Simulation summary

gaseous Te(SiMe3)F⁻, doublet, rearranged, anion of: fluoro(trimethylsilyl)tellurium / ωB97X-D3(BJ) / r(Te-Si) 2.609 angstrom / r(Te-F) 2.877 angstrom
gaseous Te(SiMe3)Cl⁺, doublet, cation of: chloro(trimethylsilyl)tellurium / ωB97X-D3(BJ) / r(Te-Si) 2.613 angstrom / r(Te-Cl) 2.260 angstrom / θ_Cl-Te-Si 95 deg
gaseous Te(SiMe3)⁻, singlet, anion of: (trimethylsilyl)tellurium / ωB97X-D3(BJ) / r(Te-Si) 2.406 angstrom
gaseous Te(SiH3)⁺, triplet, cation of: (silyl)tellurium / ωB97X-D3(BJ) / r(Te-Si) 2.563 angstrom